Calculated properties

rev-vdW-DF2//r²SCAN+rVV10 predicts that 3-hexyne adsorbed on Si(100)-(2×1), with one Cl on each dimer atom (coverage 0.85 per nm², reacted: C6H10Cl (with Cl from the surface, on Si)) (remark: not checked against measurements; other products may be lower) has an energy of reactive adsorption from the gas phase, negative for exothermic adsorption of -0.46 eV.

rev-vdW-DF2//r²SCAN+rVV10 gives Sr(C5Me5)2 adsorbed on α-cristobalite SiO2(101) with 4.9 single silanols per nm² (coverage 0.61 per nm², reacted: split into SrC10H15 (on O) and C10H16 (with H from the surface, unbound), 5 Sr-C bonds opened) (remark: the same calculation in r2SCAN+rVV10 missed its lab check; other products may be lower) an energy of reactive adsorption from the gas phase, negative for exothermic adsorption of -2.20 eV.